| formula | space group | case | functional | remark | result |
|---|---|---|---|---|---|
| the gas-phase dissociative ionization e⁻ + BH3(SMe2) → BH3 + Me2S⁺ + 2 e⁻ | - | - | r2SCAN-D4//ωB97X-D3(BJ) | not checked against measurements | Eth (thermochemical, 0 K) 9.60 eV |
| Al(CH3CH(CH2)CH3)2 adsorbed on Al/Sc-terminated Al3Sc(111) | - | - | r2SCAN+rVV10//rev-vdW-DF2 | the same calculation in rev-vdW-DF2 missed its lab check | formation energy with Al(s), CH4(g) and H2(g) as reference states 4.38 eV |
| gas-phase dissociative ionization e⁻ + Rh(iPr-amd)(CO) → Rh(CO) + iPr-amd⁺ (rearranged) + 2 e⁻ | - | iPr-amd: N,N'-diisopropylacetamidinato | PBE0-D3(BJ)//ωB97X-D3(BJ) | not checked against measurements | Eth (thermochemical, 0 K) 8.80 eV |
| Hf0.5Zr0.5O2:Ca (Pca2₁, 3.12% cation-site substitution, 1.56% of O sites vacant for charge balance) | - | (111) film at +1% biaxial strain, one quasi-random Zr16Hf15CaO63 cell | r2SCAN+rVV10 | - | ECN(Ca) 6.0; mean Ca bond length 2.308 angstrom; ECN(Hf) 6.7; mean Hf bond length 2.134 angstrom; ECN(Zr) 6.6; mean Zr bond length 2.148 angstrom |
| aqueous cleavage of the Si-O bond of Si(CH3)2(OSi(CH3)3)-OSi(CH3)3 by OH⁻ | - | 3 further explicit waters, etchant at 1 mol/L, associative path | PBE0-D3(BJ)/SMD//B3LYP-D4 | this method missed its lab check; the change with temperature is unreliable | log10 k (Eyring, per bond, k in s⁻¹, 80 °C, 1 M etchant) -3.6 |
| hydroxylated monoclinic ZrO2(-111), with 4.5 bridging OH per nm² | - | Cl atom (in C3H7Cl2Si; bonded to Si, and to Zr of the surface; Cl-Si 2.20 Å, Cl-surface Zr 2.74 Å) of reacted Si(nPr)Cl3 (split into C3H7Cl2Si (on O and Zr) and Cl (on Zr)), coverage 0.75 per nm² | r2SCAN on r2SCAN+rVV10 geometries | other products may be lower | ground-state Bader charge of Cl -0.74 e; QTAIM charge of Cl in the presence of the core hole, including the hole's charge -0.01 e; gain in QTAIM electron population of the adsorbate due to the core hole (exaggerates the charge transfer) 0.18 |
| rupture of the Si–N linkage of Si(NH2)3-NH2, a molecular model of silicon nitride, by F⁻ together with NH4⁺ in aqueous medium | - | 3 further explicit waters, etchant at 1 mol/L, its parts already together, associative path | ωB97M-V/SMD//B3LYP-D4 | this method missed its lab check | electronic energy ΔE of the prereaction complex referenced to the free reactants -48.0 kJ mol⁻¹; electronic energy of TS1 (Si–F bond formation) relative to the isolated reactants -15.2 kJ mol⁻¹; electronic energy of INT1 (adduct) relative to the isolated reactants -79.3 kJ mol⁻¹; ΔE_elec of INT2 (adduct) vs. separated reactants -79.2 kJ mol⁻¹; second-step (Si–N bond scission) transition-state electronic energy relative to the reactants at infinite separation -54.1 kJ mol⁻¹; E_elec(PC) rel. to isolated reactants -122.5 kJ mol⁻¹ |
| Br adsorbed on clean Al(111), coverage 7.3 nm⁻² | - | 0.83 nm² cell | RPBE//r2SCAN+rVV10 | a rebuilt layer, which a real surface needn't reach; r2SCAN+rVV10 missed its lab check on level shifts | electron work function 5.50 eV; modification-induced work function change, ΔΦ 1.49 eV |
| amorphous InGaZnO4 quenched at 270 K/ps | - | O atom (bonded to 1 In, 1 Ga and 1 Zn; 3.46 Å from the defect) at an O vacancy (charge +2; the missing O was bonded to 2 Ga and 1 Zn; nearest metals Ga at 2.1 Å, Ga at 2.7 Å, Zn at 2.7 Å, Ga at 3.4 Å and Zn at 3.9 Å) | LAK on r2SCAN geometries | such values missed their lab check; a learned potential made the glass; the sign means little, as η is near 1 | C_Q (e²qQ/h) of ¹⁷O -2.37 MHz |
| β-Si3N4(0001) with 6.0 NH2 and 6.0 NH per nm² | - | reaction N-Hf(NH2)(NEtMe)2* + NH3 → N-Hf(NH2)2(NEtMe)* + HNEtMe (co-reactant's ligand exchange; following N-H* + Hf(NEtMe)4 → N-Hf(NEtMe)3* + HNEtMe and then N-Hf(NEtMe)3* + NH3 → N-Hf(NH2)(NEtMe)2* + HNEtMe; the grafted Hf is bonded to one NH and one NH2 of the surface), 1.50 nm² cell | transition-state theory on r2SCAN+rVV10 | this method missed its lab check on barriers; the products lie above the transition state | log10 r (r in s⁻¹ per free site), from the gas phase at 1 Torr and 100 °C -1.0; log10 r (r in s⁻¹ per free site), from the gas phase at 1 Torr and 200 °C -0.4; log10 r (r in s⁻¹ per free site), from the gas phase at 1 Torr and 300 °C 0.1; log10 r (r in s⁻¹ per free site), from the gas phase at 1 Torr and 400 °C 0.4; log10 k (s⁻¹) for barrier crossing from the adsorbed state, 100 °C 2.4; log10 k (s⁻¹) for barrier crossing from the adsorbed state, 200 °C 4.6 |
| zinc-blende Si0.5Ge0.5 | F-43m | C(Si)-V(Si) pair, an ordered alloy, charge -1, spin 1/2, about Cs symmetry, nucleus: Si with 4 Ge at 2.39 to 2.45 Å, 2.42 Å from the atom with the most spin, mean of 2 alike | HSE06 | the ground state is unsure; may be spin-contaminated; the isotropic part lacks core polarization | A_iso(²⁹Si) -23.4 MHz; anisotropic part b of the silicon-29 hyperfine interaction (where A∥ = a + 2b) -4.75 MHz |
| the aqueous half-reaction [Pt(OH)2(H2O)4]²⁺ + 2 e⁻ ⇌ [Pt(OH)2(H2O)2] + 2 H2O | - | - | r2SCAN-D4/SMD//B3LYP-D4 with 12 explicit outer waters | the method's mean absolute error on like measurements is 0.30 V | standard electrode potential vs SHE 0.63 V |